Calculations on an H atom (neighbours In at 1.78 Å (which has 3 O); nearest O at 2.73 and 2.77 Å) at an O vacancy holding one H (charge 0; as H on metal; the missing O was bonded to 4 In; nearest metals In at 2.1 Å, In at 2.2 Å, In at 2.6 Å, In at 2.7 Å and Ga at 3.6 Å) in a-InGaZnO4 (low density, 5.53 g/cc) with HSE06 on r²SCAN geometries (remark: not checked against measurements; a learned potential made the glass; this form is never the stable one in HSE06) yield an A_iso(¹H) of 64.7 MHz, a ¹H hyperfine coupling tensor principal component (smallest in magnitude) of 63.2 MHz, an intermediate-magnitude principal value of the ¹H hyperfine tensor of 64.1 MHz and a largest-magnitude eigenvalue of the ¹H hyperfine matrix of 66.8 MHz. Calculations on an H atom (neighbours Zn at 1.64 Å (which has 3 O), Ga at 1.80 Å (4 O); nearest O at 2.51 and 2.56 Å) at an O vacancy holding one H (charge 0; as H on metal; the missing O was bonded to 1 In, 1 Ga and 2 Zn; nearest metals Ga at 1.6 Å, Zn at 1.9 Å, In at 2.6 Å, Zn at 2.6 Å and Zn at 3.6 Å) in amorphous In-Ga-Zn-O (In:Ga:Zn = 1:3:2) with LAK on r²SCAN geometries (remark: not checked against measurements; a learned potential made the glass; it may ionize in a larger cell; this form is never the stable one in HSE06) yield an A_iso(¹H) of 6.5 MHz, a ¹H hyperfine coupling tensor principal component (smallest in magnitude) of 5.2 MHz, an intermediate-magnitude principal value of the ¹H hyperfine tensor of 5.9 MHz and a largest-magnitude eigenvalue of the ¹H hyperfine matrix of 8.5 MHz. With LAK on r²SCAN geometries, we obtain for an H atom (no metal; nearest O at 2.62 and 2.70 Å; H at 0.746 Å) at an O vacancy holding two H (charge +1; as H2; the missing O was bonded to 3 Ga; nearest metals Ga at 1.7 Å, Ga at 2.6 Å, Ga at 2.8 Å, Ga at 2.9 Å and Ga at 3.4 Å) in gallium zinc oxide (amorphous, 5 Ga per 1 Zn) (remark: not checked against measurements; a learned potential made the glass; this form is never the stable one in HSE06) an A_iso(¹H) of 14.5 MHz, a ¹H hyperfine coupling tensor principal component (smallest in magnitude) of 12.6 MHz, an intermediate-magnitude principal value of the ¹H hyperfine tensor of 13.4 MHz and a largest-magnitude eigenvalue of the ¹H hyperfine matrix of 17.5 MHz. With HSE06 on r²SCAN geometries, we obtain for an H atom (neighbours Zn at 1.79 Å (which has 4 O), Zn at 1.97 Å (4 O), In at 2.18 Å (5 O); nearest O at 2.37 and 2.52 Å) at interstitial H (charge 0; as H on metal; nearest metals Zn at 1.8 Å, Zn at 2.0 Å, In at 2.2 Å, Zn at 3.1 Å and Zn at 3.1 Å) in indium zinc oxide (amorphous, 1 In per 2 Zn) (remark: a learned potential made the glass; the structure isn't a minimum in HSE06; this form is never the stable one in HSE06) an A_iso(¹H) of 745 MHz, a ¹H hyperfine coupling tensor principal component (smallest in magnitude) of 743 MHz, an intermediate-magnitude principal value of the ¹H hyperfine tensor of 744 MHz and a largest-magnitude eigenvalue of the ¹H hyperfine matrix of 748 MHz. Calculations on an H atom (neighbours Zn at 1.63 Å (which has 3 O), Ga at 1.83 Å (4 O); nearest O at 2.42 and 2.43 Å) at an O vacancy holding one H (charge 0; as H on metal; the missing O was bonded to 2 Ga and 2 Zn; nearest metals Zn at 1.4 Å, Ga at 1.9 Å, Ga at 2.3 Å, Zn at 2.6 Å and Zn at 3.0 Å) in amorphous In-Ga-Zn-O (In:Ga:Zn = 1:1:4) with LAK on r²SCAN geometries (remark: not checked against measurements; a learned potential made the glass; this form is never the stable one in HSE06) yield an A_iso(¹H) of 113 MHz, a ¹H hyperfine coupling tensor principal component (smallest in magnitude) of 110 MHz, an intermediate-magnitude principal value of the ¹H hyperfine tensor of 112 MHz and a largest-magnitude eigenvalue of the ¹H hyperfine matrix of 117 MHz. With HSE06 on r²SCAN geometries, we obtain for an H atom (neighbours Zn at 1.79 Å (which has 4 O), In at 1.96 Å (5 O); nearest O at 2.33 and 2.41 Å) with the most spin in its sphere at interstitial H (charge 0; as H on metal; nearest metals Zn at 1.8 Å, In at 2.0 Å, In at 2.7 Å, Zn at 2.9 Å and Zn at 3.6 Å) in amorphous In-Ga-Zn-O (In:Ga:Zn = 5:1:3) (remark: a learned potential made the glass; the structure isn't a minimum in HSE06; this form is never the stable one in HSE06) an A_iso(¹H) of 820 MHz, a ¹H hyperfine coupling tensor principal component (smallest in magnitude) of 816 MHz, an intermediate-magnitude principal value of the ¹H hyperfine tensor of 818 MHz and a largest-magnitude eigenvalue of the ¹H hyperfine matrix of 825 MHz. Calculations on an H atom (neighbours Zn at 1.99 Å (which has 4 O), In at 2.21 Å (4 O); nearest O at 2.35 and 2.38 Å) with the most spin in its sphere at interstitial H (charge 0; as H on metal; nearest metals Zn at 2.0 Å, In at 2.2 Å, Zn at 2.6 Å, In at 2.8 Å and In at 3.1 Å) in amorphous In-Ga-Zn oxide (In:Ga:Zn = 4:1:1) with LAK on r²SCAN geometries (remark: a learned potential made the glass; the structure isn't a minimum in HSE06; this form is never the stable one in HSE06) yield an A_iso(¹H) of 1055 MHz, a ¹H hyperfine coupling tensor principal component (smallest in magnitude) of 1052 MHz, an intermediate-magnitude principal value of the ¹H hyperfine tensor of 1054 MHz and a largest-magnitude eigenvalue of the ¹H hyperfine matrix of 1058 MHz.